{"formula": "initially clean amorphous HfO₂ in which O is replaced by 2 Cl, 2.5 per square nanometre", "case": "recoil ejection of HfCl from the surface, one trajectory at a recoil energy of 19.79 eV, collective outward-normal kick to HfCl including bridging ligands, 3 Hf-O, 3 Hf-Cl and 1 Cl-Hf surface bonds, Hf 3.63 Å below the highest atom, 1.19 nm² cell, 0 K", "xc": "r²SCAN molecular dynamics", "remark": "may be off, as the trajectory didn't conserve energy well; a learned potential made the glass", "polar ejection angle θ of HfCl₄ at the moment of escape [deg]": 11, "in-plane translational energy of HfCl₄ on leaving the surface [eV]": 0.09, "rotation-vibration kinetic energy of the HfCl₄ fragment as it breaks free of the surface [eV]": 2.63, "E_k(slab) when the HfCl₄ gets clear of the surface [eV]": 4.66, "maximum substrate atom displacement at the moment of HfCl₄ escape [angstrom]": 3.51}